## a-InGaZnO4 (low density, 5.53 g/cc), Zn atom (neighbours O at 1.94, 1.94 and 2.09 Å; H at 1.62 Å; nearest metal Zn at 2.85 Å; 1.62 Å from the defect) at interstitial H (charge -1; as H on metal; nearest metals Zn at 1.6 Å, Zn at 1.7 Å, In at 3.2 Å, In at 3.4 Å and Zn at 3.4 Å)
HSE06 on r2SCAN geometries results
remark: such values missed their lab check; a learned potential made the glass; usually not the lowest form at this charge
QCC C_Q for Zn-67: 38.8 MHz
ηQ: 0.32